ordered PtGeTe$_{0.5}$Se$_{0.5}$ (P2$_{1}$, no. 4), -1% [010] uniaxial strain
functional: HSE06
unit cell dimension a: 6.163 angstrom
lattice constant b: 6.093 angstrom
cell parameter along the c axis: 6.165 angstrom
calculated density: 10.65 g cm⁻³
mean nearest-neighbour distance: 2.509 angstrom
d$_{min}$(Te–first shell): 2.607 angstrom

MgHfPtZn (P-42m, no. 111)
functional: HSE06
calculated E$_{gap}$: 0.00 eV